Calculated properties

MnNiO2 (P4/mmm, No. 123), (110)-oriented surface, thickness t = 8.7 Å by GGA-PBE (remark: not the ground state; doubtful) => N(E) within ~0.2 eV of EF 0.582 states/eV per atom, spin polarisation in the vicinity of the Fermi level -30.72 %
Heusler TiCo2Sn (Fm-3m, No. 225) by LDA (remark: doubtful) => N(E) within ~0.2 eV of EF 0.341 states/eV per atom
TiGeSi (Imm2), (010) surface, 7.0 Å film by LDA => N(E) within ~0.2 eV of EF 0.617 states/eV per atom
B2 RuSi, (110)-oriented surface, thickness t = 10.4 Å by GGA-PBE => N(E) within ~0.2 eV of EF 0.374 states/eV per atom
B2 CoTi, (110)-oriented surface, thickness t = 12.7 Å by GGA-PBE (remark: doubtful) => N(E) within ~0.2 eV of EF 0.799 states/eV per atom, largest local spin magnetic moment μ_spin 0.922 μ_B
L12 TiZn3 (Pm-3m, No. 221), (111)-oriented surface, thickness t = 4.5 Å by GGA-PBEsol => N(E) within ~0.2 eV of EF 0.745 states/eV per atom
LiPt (P-6m2, No. 187), (11-20)-oriented surface, thickness t = 6.9 Å by GGA-PBE (remark: doubtful) => N(E) within ~0.2 eV of EF 0.509 states/eV per atom
PtNiGeSi (Pmn21), (100) surface, 7.0 Å film by GGA-PBE => N(E) within ~0.2 eV of EF 0.470 states/eV per atom
PdNi (Pmmn, No. 59), (100)-oriented surface, thickness t = 6.7 Å by GGA-PBE => N(E) within ~0.2 eV of EF 1.831 states/eV per atom, spin polarisation in the vicinity of the Fermi level -75.81 %, largest local spin magnetic moment μ_spin 0.922 μ_B
W3Mo2 (Fmmm, No. 69), (010)-oriented surface, thickness t = 4.5 Å by optB88-vdW => N(E) within ~0.2 eV of EF 0.911 states/eV per atom
TaSi2 (Fddd, No. 70), (001)-oriented surface, thickness t = 8.7 Å by GGA-PBE => N(E) within ~0.2 eV of EF 0.882 states/eV per atom
TiMoN (I41md), (110) surface, 4.4 Å film by SCAN => N(E) within ~0.2 eV of EF 0.933 states/eV per atom